Calculated properties

Calculations on Cu₂TaTi (space group Fm3̄m, no. 225) with DFT (LDA) (remark: without LO-TO splitting) yield a highest zone-center phonon of 241 cm⁻¹.

With SevenNet-0+D3(BJ) (machine-learned potential), we obtain for Bi₂S₂Sb₂Se₃Te (space group Cm, no. 8) a volume of 27.3 Å³ per atom.

Calculations on HfTaCu (space group P4/mmm) with hybrid DFT (HSE06) yield a lowest optical phonon at the zone centre (negative if imaginary) of 68.37 cm⁻¹.

With DFT (r2SCAN), we obtain for Ga₄NP₂Sb (space group P3m1, no. 156) (ε_[11̄00] = +2%, uniaxial) a mean transverse strain of -0.657 %.

Calculations on Tl3H2Br (space group Immm) (at 1.5 GPa) with DFT-PBEsol yield a lattice constant b of 5.947 Å, a density of 9.184 g/cm³ and a mean distance from the Br site to its 6 nearest neighbours of 3.145 Å.

Calculations on MgSnBr6 (space group R-3) with hybrid DFT (HSE06) yield a calculated band gap of 2.21 eV.

With CHGNet 0.3.0 (machine-learned potential), we obtain for AuBa₂In₃ (space group Cm, no. 8) ((001) biaxial strain, ε = -1.5%) a volume of 32.0 Å³ per atom.

With DFT-PBEsol, we obtain for AgGa₃Sc₂ (space group Pmm2, no. 25) a density of states within about 0.2 eV of the Fermi level of 0.566 states/eV per atom, a shear modulus (Hill average) of 57.44 GPa, a Young's modulus (Hill average) of 143.1 GPa, a Poisson's ratio (Hill average) of 0.246, a longitudinal speed of sound in a polycrystal of 5.153 km/s and a transverse speed of sound in a polycrystal of 2.991 km/s.

With DFT (r2SCAN), we obtain for TiW3B4 (space group Pmm2) a formation energy of -0.61 eV per atom.

With hybrid DFT (HSE06), we obtain for BaSn₃Te₄ (space group Cmmm, no. 65) a calculated smallest direct gap of 0.726 eV.

With rVV10, we obtain for F₄In₂Pb (space group I4/mmm, no. 139) a lowest optical phonon at the zone centre (negative if imaginary) of 55.45 cm⁻¹.

With GAM, we obtain for Hf4CoSi (space group I422) (on the lattice of Ta4CoSi) a density of states within about 0.2 eV of the Fermi level of 0.837 states/eV per atom.

Calculations on As₂BaMg₂O₈ (space group R3̄, no. 148) with evGW@r2SCAN yield a calculated band gap of 7.59 eV.

Calculations on AuIrS₂ (space group R3̄m, no. 166) with optB88-vdW yield a calculated band gap of 0.95 eV.

Calculations on Ag₂CsH₅K₂ (space group C2/m, no. 12) with DFT-PBEsol yield a mean distance from the Ag site to its 5 nearest neighbours of 2.116 Å.

Measurements on unstrained BeS (F-43m) find a band gap of 5.5 eV. With DFT (r2SCAN), we obtain for B3 beryllium sulphide ((110) biaxial strain, ε = -0.75%) a calculated band gap of 3.51 eV.

With DFT (r2SCAN), we obtain for MgCdZn2S4 (space group Amm2) a volume of 22.8 Å³ per atom.

With DFT-PBEsol, we obtain for Ag₂I₄Pb (space group C2/m, no. 12) a lowest optical phonon at the zone centre (negative if imaginary) of 10.53 cm⁻¹, a mean electronic relative permittivity of 6.235 and a long-wavelength refractive index (mean over directions) of 2.497.

When MnRh (tetragonal CuAu (L1_0) type, P4/mmm) is measured, the ordered moment is 2.3 μB (for Mn, 77 K, neutron diffraction). Calculations on MnRh (space group Pm3̄m, no. 221) with r2SCAN+rVV10 yield a density of states within about 0.2 eV of the Fermi level of 0.823 states/eV per atom, a mean Fermi velocity of 3.999 10⁵ m/s, a spin polarisation near the Fermi level of 70.89 % and a largest spin moment on one atom of 3.693 μB.

Calculations on CaO₄Ru (space group I4₁/a, no. 88) ((001) biaxial strain, ε = +0.5%) with vdW-DF-cx yield a magnetic moment of 0.00 μB per atom.

With DFT (r2SCAN), we obtain for TaPtGa (space group P63/mmc) (remark: without LO-TO splitting) a highest zone-center phonon of 236 cm⁻¹.

Calculations on Al₂S₂Te (space group I4₁md, no. 109) with hybrid DFT (HSE06) yield a hole mass (harmonic mean over directions) of 1.721 m_e, a shear modulus (Hill average) of 21.35 GPa, a Young's modulus (Hill average) of 51.54 GPa, an elastic constant C11 of 65.65 GPa, an elastic constant C12 of 9.39 GPa and an elastic constant C13 of 15.23 GPa.

With DFT (r2SCAN), we obtain for Cd₃Mg₃S₂Se₄ (space group P3m1, no. 156) a formation energy of -1.15 eV per atom.

In experiments on unstrained NiTiO3 (ilmenite, R-3), the ordered moment is 2.25 μB (for Ni). Calculations on ilmenite-type nickel(II) titanate (ε_[0001] = -1%, uniaxial) with r2SCAN+rVV10 (remark: not the ground state) yield a largest spin moment on one atom of 1.650 μB, an energy relative to the unstrained cell of 0.712 meV/atom and a uniaxial stress, positive in tension of -2.293 GPa.

With DFT (LDA), we obtain for GaSi₃W₂ (space group P4mm, no. 99) a formation energy of -0.30 eV per atom.

With DFT-PBEsol, we obtain for AgMgO₆Se₂ (space group C2/m, no. 12) a formation energy of -1.07 eV per atom.

With DFT-PBEsol, we obtain for Ba₂Nb₂O₇ (space group C2/m, no. 12) (pressurized to 12 GPa) a lowest optical phonon at the zone centre (negative if imaginary) of 36.19 cm⁻¹.

With DFT (r2SCAN), we obtain for Ag₂HPS₄ (space group P1, no. 1) a volume of 19.9 Å³ per atom.

With DFT-PBEsol, we obtain for rocksalt scandium mononitride ((110) biaxial strain, ε = +1.5%) a lowest optical phonon at the zone centre (negative if imaginary) of 254.9 cm⁻¹.

Calculations on As₂GaIn₃N₂ (space group Cm, no. 8) with hybrid DFT (HSE06) yield a calculated band gap of 0.00 eV.

Calculations on Ge₂S₁₀Sn₃ (space group P3̄m1, no. 164) ((0001) biaxial strain, ε = -2.4%) with rVV10 yield a lowest optical phonon at the zone centre (negative if imaginary) of 15.66 cm⁻¹.

Calculations on Ag₂AuPd₂Sn (space group P1, no. 1) with DFT-PBEsol yield a density of states within about 0.4 eV of the Fermi level of 0.333 states/eV per atom, a shear modulus (Hill average) of 37.22 GPa, a Young's modulus (Hill average) of 103.0 GPa, a highest zone-centre vibration of the computed cell of 181.4 cm⁻¹, an energy of mixing from Ag4AuSn and Pd4AuSn in the C2 structure of -25.87 meV/atom and a Poisson's ratio (Hill average) of 0.384.